{"compound": "C2ScTa", "space_group": "P63/mmc, No. 194", "method": "PET-OMat-S (machine-learned potential)", "lowest zone-centre optic mode frequency (negative when imaginary) [1/cm]": 92.74}